With LDA, we obtain for RuPtNi₂Ge₄ (ruthenium platinum nickel germanide) (Pm) a V/N of 13.9 Å3/atom. Calculations on MgZn2S2Te (Imm2) with r2SCAN+D3(BJ) yield an electron effective mass of 0.19 m0. With SevenNet-l3i5+D3(BJ) (machine-learned potential), we obtain for ordered InGa₀.₅Al₀.₅O₃ (Cm) (+1% (001) biaxial strain) a total energy per atom referenced to zero strain of 1.727 meV atom⁻¹ and a mean in-plane normal stress in the tension-positive convention of 2.297 GPa. Calculations on Ca₂TiCrO₆ (calcium titanium chromium oxide) (P4/mmm) with PBEsol yield a D(E) averaged from about 0.2 eV below to about 0.2 eV above EF of 0.304 states/eV per atom, a degree of spin polarisation around EF of 98.04 % and a maximum local spin moment of 1.732 Bohr magnetons. With PBE, we obtain for Hf₆AlBSb (P6̄) (at the lattice parameters of Ti₆AlBSb) an average nearest-neighbor distance of 2.573 angstrom and a mean first-shell distance at the Hf site of 2.891 angstrom. Calculations on LaCu2AlO4 (C2/m) with SevenNet-l3i5+D3(BJ) (machine-learned potential) (remark: without LO-TO splitting) yield a highest phonon wavenumber at q = 0 (without LO–TO splitting) of 706 cm^-1. With AM05, we obtain for Rh₃Pb₂S₂ (rhodium lead sulfide) (R3̄m) a D(E) averaged from about 0.2 eV below to about 0.2 eV above EF of 0.527 states/eV per atom. Calculations on HfO₂ (hafnium oxide) (Pbcn) with PW91 (remark: doubtful: it includes the strain energy of another functional's geometry) yield a total energy with respect to the Pa3̄ structure of -127.8 meV atom⁻¹.